At the DFT (LDA) level, La1 Ni2 P2 (I4/mmm) (remark: doubtful: it includes the strain energy of another functional's geometry) shows an enthalpy of formation of -1.07 eV/atom.
At the PET-OMat-S (machine-learned potential) level, As3 B5 Ga1 N3 (P-6m2) (remark: doubtful: it includes the strain energy of another functional's geometry) shows an enthalpy of formation of 0.58 eV/atom.
At the DFT (LDA) level, C4 Si2 Ta1 Ti5 (P-3m1) shows an enthalpy of formation of -0.91 eV/atom.
At the DFT (LDA) level, Cl5 In1 Li2 (I4/m) shows an enthalpy of formation of -1.56 eV/atom.
According to PET-MAD-S 1.6 (machine-learned potential), ordered PbSe0.75Te0.25 (R-3m) has an enthalpy of formation of -0.64 eV/atom.
At the DFT-r2SCAN level, Al2 Co2 Ti1 W1 (Imm2) (remark: doubtful: it includes the strain energy of another functional's geometry) shows an enthalpy of formation of -0.25 eV/atom.
At the PET-OMat-S (machine-learned potential) level, Ge2 Hf1 N4 (Pm) shows an enthalpy of formation of -0.51 eV/atom.
According to LAK, Sr2HfNbO6 (P4/mmm) (remark: doubtful: it includes the strain energy of another functional's geometry) has an enthalpy of formation of -3.37 eV/atom.